Crystal, Symmetry, Case, Theory, Result
Co3Ni2Si10, No. 71, under uniaxial strain of -1.2% in the [100] direction, DFT-PBE, length of lattice vector a 3.748 Å; cell length b 5.419 Å; unit-cell edge length c 19.03 Å; mass density 4.940 g/cc; mean nearest-neighbour (NN) spacing 2.302 Å; shortest bond length from Ni to its first coordination sphere 2.319 Å
Hf2ZrNbO8, P-4m2, -, DFT-PBEsol, formation enthalpy -3.27 eV per atom